Simulation summary

LAK on r2SCAN geometries gives an O atom (neighbours Ga at 1.89 Å (which has 3 O), Zn at 1.95 Å (4 O), Zn at 1.98 Å (3 O), Zn at 2.24 Å (5 O); 2.9 Å from the defect) at an O vacancy (charge +1; the missing O was bonded to 2 Ga and 2 Zn; nearest metals Ga at 1.8 Å, Zn at 2.2 Å, Zn at 2.4 Å, Ga at 3.0 Å and Zn at 3.1 Å) in amorphous In-Ga-Zn-O (In:Ga:Zn = 1:3:6) (remark: not checked against measurements; a learned potential made the glass; it may ionize in a larger cell; this form is never the stable one in HSE06) a ¹⁷O isotropic hyperfine coupling constant of -87.0 MHz, a smallest-magnitude principal component of the oxygen-17 hyperfine interaction of -75.0 MHz, a ¹⁷O HFC tensor principal value of intermediate magnitude of -75.0 MHz and a principal ¹⁷O HFCC (largest in magnitude) of -112 MHz.